When Ba7Bi3O2 (space group I4/mmm) is calculated with r2SCAN+rVV10, the net spin moment is 0.0 μB per atom.
When PdGaOsAsTe2 (space group P21/c, monoclinic) is calculated with rev-vdW-DF2, the cell volume per atom is 21 Å^3/atom.
We ran r2SCAN on EuZn7Ni8(CN)32 (space group I-42m) and found that its cell volume per atom is 18 Å^3/atom.
We ran r2SCAN+rVV10 on Mg4SnGe11Se24 (space group R3, rhombohedral) and found that its computed Eg is 0.3 eV.